Calculated properties

La2TaIr3Si4 (P-4m2, No. 115) by r2SCAN meta-GGA -> wavelength (dip in reflectance) 510 nm, reflectance (dip in reflectance) 42 %
Ca2TiIr4Ge3 (P-4m2, No. 115) by r2SCAN meta-GGA -> wavelength (dip in reflectance) 520 nm, reflectance (dip in reflectance) 41 %
La8Ir3AuTe4 (R-3m, No. 166) by r2SCAN+rVV10 -> wavelength (dip in reflectance) 720 nm, reflectance (dip in reflectance) 23 %
Sr5Zn5Ga2 (C2/m, No. 12) by r2SCAN meta-GGA -> wavelength (dip in reflectance) 460 nm, reflectance (dip in reflectance) 47 %
Sc2HfGa (P4/mmm, No. 123) by r2SCAN meta-GGA -> wavelength (dip in reflectance) 430 nm, reflectance (dip in reflectance) 45 %
Sc4SiSeS2 (P2/m, No. 10) by r2SCAN meta-GGA -> wavelength (dip in reflectance) 720 nm, reflectance (dip in reflectance) 33 %
antiperovskite Lu3InN by r2SCAN meta-GGA -> wavelength (dip in reflectance) 440 nm, reflectance (dip in reflectance) 48 %
LiCaSnN (I4mm, No. 107) by r2SCAN meta-GGA -> wavelength (dip in reflectance) 520 nm, reflectance (dip in reflectance) 28 %
Gd2Ir2Be (Immm) by r2SCAN meta-GGA -> wavelength (dip in reflectance) 610 nm, reflectance (dip in reflectance) 45 %
ZrFe4Sb (F-43m, No. 216) by r2SCAN meta-GGA -> wavelength (dip in reflectance) 650 nm, reflectance (dip in reflectance) 56 %
CaCu8As4 (I4/m, No. 87) by r2SCAN meta-GGA -> wavelength (dip in reflectance) 670 nm, reflectance (dip in reflectance) 42 %
Zr2NiAu3Al2 (P3m1, No. 156) by r2SCAN meta-GGA -> wavelength (dip in reflectance) 720 nm, reflectance (dip in reflectance) 44 %
Ca3Ag4Al2 (C2/m, No. 12) by r2SCAN meta-GGA -> wavelength (dip in reflectance) 740 nm, reflectance (dip in reflectance) 64 %
Ba4Mg3In (P4/mmm, No. 123) by r2SCAN meta-GGA -> wavelength (dip in reflectance) 690 nm, reflectance (dip in reflectance) 49 %
LaCuZn4 (P-6m2, No. 187) by r2SCAN meta-GGA -> wavelength (dip in reflectance) 580 nm, reflectance (dip in reflectance) 55 %
BaCu6P2 (P4/mmm, No. 123) by r2SCAN meta-GGA -> wavelength (dip in reflectance) 430 nm, reflectance (dip in reflectance) 35 %